PET-OMAD-S (machine-learned potential) gives VW (space group P-3m1) (3 + 3 superlattice) a V/N of 14.4 Å³/atom.